First-principles data

Task: estimate the HSE06 result for Sn at the As position in Al₃GaP₂As₂ (No. 38) (1 in 8).
Answer: theoretical highest occupied to lowest unoccupied eigenvalue gap 0.000 eV

Q: What does HSE06 give for the (112̄0) GdKS₂ surface (No. 166) (6.1 Å film)?
A: The electron affinity χ is 2.20 eV.

Q: What does r2SCAN+rVV10 give for Ta₃N₅ (No. 63)?
A: The theoretical largest spacing between adjacent energy levels near the Fermi level is 1.578 eV and the theoretical highest occupied to lowest unoccupied eigenvalue gap is 1.578 eV.

Task: estimate the r2SCAN result for NiHfGe₂ (No. 129).
Answer: DOS within ~0.4 eV of EF 0.585 states/eV per atom

Q: What does HSE06 give for Bi at the Pb position in pyrite-type PbO₂ (No. 205) (1 in 16) (remark: doubtful: it includes the strain energy of another functional's geometry)?
A: The substitution energy E_sub is -0.85 eV.

Q: What does r2SCANh give for Al₃Ga₃AsSb₅ (No. 6)?
A: The theoretical largest spacing between adjacent energy levels near the Fermi level is 1.111 eV and the theoretical highest occupied to lowest unoccupied eigenvalue gap is 1.111 eV.

Q: What does r2SCAN+D4+SOC give for a neutral Se-on-Te antisite defect in Li₂K₂SeTe (No. 99) (48-atom cell, from the pure elements) (remark: doubtful: it includes the strain energy of another functional's geometry)?
A: The E_form is -0.47 eV.

Q: What does r2SCAN+SOC give for Nb at the Co position in AlCo₂Si₂ (No. 164) (1 in 12)?
A: The DOS within ~0.4 eV of EF is 0.291 states/eV per atom.

Q: What does PET-OMat-S (machine-learned potential) give for a neutral N interstitial in Ti₂TaC₂Si (No. 164) (48-atom cell, from the pure elements)?
A: The E_form is -0.71 eV.

Q: What does HSE06 give for Rb4PbBr6 (R-3c)?
A: The theoretical largest spacing between adjacent energy levels near the Fermi level is 4.835 eV and the theoretical highest occupied to lowest unoccupied eigenvalue gap is 4.835 eV.

Task: estimate the r2SCAN+rVV10 result for the (001) NbHf₄N₄ surface (No. 87) (4.5 Å film).
Answer: vacuum work function 2.93 eV

Task: estimate the HSE06 result for the (101̄0) Zn₂IrSr surface (No. 194) (3.7 Å film).
Answer: theoretical band gap 0.00 eV

Task: estimate the PBEsol result for CuRbH₂ (No. 227).
Answer: ΔEf -0.11 eV/atom

Task: estimate the PBEsol result for Ca at the Sr position in AgAuSr (No. 62) (1 in 8).
Answer: substitution energy E_sub 0.05 eV

Q: What does r2SCAN give for a neutral Zn vacancy (site 1 of 3) in Zn₂HgS₃ (No. 25) (48-atom cell, from the pure elements)?
A: The E_form is 4.01 eV.

Q: What does PET-OMat-S (machine-learned potential) give for the (001) InAg₂ surface (No. 63) (4.8 Å film)?
A: The E_surf is 0.53 J/m^2.

Task: estimate the r2SCAN result for the (100) surface of Mg2Zn2Al (P4/mbm) (16.5 Å film).
Answer: E_surf 1.06 J/m^2

Q: What does v2-sregTM give for Pt₃B (No. 17)?
A: The DOS within ~0.4 eV of EF is 0.461 states/eV per atom.

Task: estimate the HSE06 result for ZrSc₃ (No. 187) (remark: doubtful: it includes the strain energy of another functional's geometry).
Answer: ΔEf 0.00 eV/atom

Q: What does r2SCAN give for the (100) surface of YPdBC (P4/nmm) (9.3 Å film)?
A: The E_surf is 1.90 J/m^2.

Task: estimate the HSE06 result for In3Ga3P5As (Pm).
Answer: theoretical largest spacing between adjacent energy levels near the Fermi level 1.247 eV and theoretical highest occupied to lowest unoccupied eigenvalue gap 1.247 eV

Q: What does N12 give for the (100) InRh₂Hf₂ surface (No. 127) (7.5 Å film) (remark: doubtful)?
A: The DOS within ~0.2 eV of EF is 0.785 states/eV per atom.

Task: estimate the r2SCAN result for a neutral Sb vacancy (site 2 of 3) in ordered InP₀.₂₅Sb₀.₇₅ (No. 160) (32-atom cell).
Answer: DOS within ~0.4 eV of EF 0.132 states/eV per atom

Task: estimate the HSE06 result for a neutral Pd vacancy in In₄Pd₂Rh (No. 139) (28-atom cell).
Answer: DOS within ~0.4 eV of EF 0.384 states/eV per atom